Calculated properties

When cubic ordered Na₀.₂₅Li₀.₇₅ZnF₃ (space group Im-3) is calculated with r²SCAN, the mean Bader basin volume V_Bader of Na is 8.8 Å³, the mean Bader basin volume V_Bader of Li is 3.4 Å³, the mean Bader basin volume V_Bader of Zn is 8.3 Å³ and the mean Bader basin volume V_Bader of F is 13.6 Å³. We ran r²SCAN+rVV10 on monoclinic C₅H₅BrN₂ (space group P2₁/c) and found that its mean Bader basin volume V_Bader of C is 9.6 Å³, its mean Bader basin volume V_Bader of H is 5.1 Å³, its mean Bader basin volume V_Bader of N is 16.6 Å³ and its mean Bader basin volume V_Bader of Br is 33.4 Å³. We ran r²SCAN on hexagonal Pt₃Hf₃Mg₂ (space group P6₃/mcm) and found that its mean Bader basin volume V_Bader of Mg is 5.5 Å³, its mean Bader basin volume V_Bader of Hf is 15.5 Å³ and its mean Bader basin volume V_Bader of Pt is 29.8 Å³. We ran r²SCAN on tetragonal ZnHf₄P (space group I422) and found that its mean Bader basin volume V_Bader of Hf is 18.0 Å³, its mean Bader basin volume V_Bader of Zn is 17.9 Å³ and its mean Bader basin volume V_Bader of P is 20.9 Å³.